First-principles data

When a lutetium-on-tantalum substitution (14-fold site) in tetragonal Ta2Se in P4/nmm (substitution level 1/16) is calculated with HSE12s, the DOS near EF (about ±0.4 eV) is 0.424 states/eV per atom.
We ran DFT-HSE06 on a nitrogen-on-oxygen substitution (next to 1 Mo) in monoclinic VMoO5 in Cm (substitution level 1/20) and found that its DOS near EF (about ±0.4 eV) is 0.135 states/eV per atom.
When a neutral missing palladium atom (site 2 of 2) in orthorhombic BaPd3Ge in Imma (supercell size: 30 atoms) is calculated with r²SCAN+SOC, the DOS near EF (about ±0.4 eV) is 0.400 states/eV per atom.
We ran DFT-PBEsol on Sb substituting for Ge (8-fold site) in Pd25Ge9 in P-3 (1 in 9) and found that its DOS near EF (about ±0.4 eV) is 0.421 states/eV per atom.